Simulation summary

We ran r2SCAN on tetragonal Al2Pd2Ce (space group P4/nmm, no. 129) and found that its ε′(633 nm) is -10 and its imaginary part of the dielectric function at 633 nm is 14. We ran r2SCAN on orthorhombic disilicon dinitride oxide (space group Cmc2_1, no. 36) and found that its C11 is 324 GPa, its C12 is 79.1 GPa, its C13 is 51.5 GPa, its C22 is 247 GPa, its C23 is 30.9 GPa and its C33 is 338 GPa. When cubic FeMnTa2 (space group Fm-3m, no. 225) is calculated with r2SCAN, the shortest Ta–Fe distance is 2.64 Å and the shortest Ta–Mn distance is 2.64 Å. We ran r2SCAN on monoclinic LaNa9Si4S12 (space group C2, no. 5) and found that its convex hull distance ΔE_hull is 0.0 meV per atom, its cohesive energy (E_coh) is 3.96 eV per atom and its density is 2.45 g cm⁻³. We ran r2SCAN on orthorhombic CaGe2O5 (space group Pbam, no. 55) and found that its energy separation ΔE to the next valence band is 0.00 eV. As measured, Au2Mn (tetragonal, I4/mmm) has a saturation moment per atom of 1.13 μB (in a saturating field, field-induced ferromagnetic state, fields up to 300 kOe, pulsed-field magnetization). We ran r2SCAN on orthorhombic Au2Mn (space group Cmcm, no. 63) and found that its net magnetic moment μ is 0.00 μB/atom. We ran r2SCAN+rVV10 on monoclinic sulfur(VI) fluoride and found that its b-axis hole effective mass is 14 m_e and its hole effective mass perpendicular to the ab plane is 33 m_e. When tetragonal Fe5Ti3 (space group P4/mmm, no. 123) is calculated with r2SCAN, the Ti-3d N(EF) per eV per Ti atom is 0.59 and the Fe-3d N(EF) per eV per Fe atom is 0.62. When tetragonal BiScSr (space group I4/mmm, no. 139) is calculated with r2SCAN+rVV10, the mean ε2 over 800–2500 nm (interband only, no Drude term) is 8.6. When monoclinic Mn3BaO6 (space group C2/m, no. 12) is calculated with r2SCAN+U, the g(EF) is 0.13 per eV per atom. When DyErCl6 (space group C2) is calculated with r2SCAN+rVV10, the hole effective mass at 2 degrees from the direction perpendicular to the ab plane is 0.89 m_e, the effective mass of holes at 2° to the a-axis is 4.6 m_e and the b-axis hole effective mass is 5.4 m_e. We ran r2SCAN on MgRuZn (space group Imma) and found that its unscreened plasma energy of the conduction electrons is 5.25 eV, its lowest unscreened intraband plasma energy over electric-field directions is 4.68 eV, its lowest plasmon frequency is 15.98 eV, its opaque-surface solar absorptance α_sol is 40 %, its fraction of daylight transmitted by a 10-nm-thick film is 23 % and its spectral width of the hyperbolic regime is 0.00 eV.